Calculated properties

Crystal	Symmetry	System	Functional	Result	observed
Ga₂CO	R3m	-	GGA-PBEsol	second-order elastic constant C33 238.5 GPa; second-order elastic constant C44 60.73 GPa	-
tetragonal SrHfO3	I4/mcm	Pb substituting for Sr, 1 in 8	HSE06@PBE	computed widest gap in the density of states around EF 5.549 eV; computed highest occupied to lowest unoccupied eigenvalue gap 5.549 eV	undoped SrHfO3 (cubic perovskite, Pm-3m): band gap 6.1 eV
TaNbC2	C2/m	(010) surface, 7.9 Å film	GGA-PBEsol	work function φ 3.99 eV	-
ScTaRuFe	P4mm	(110) surface, 4.4 Å film	GGA-PBEsol	net magnetization 0.31 μB per atom	-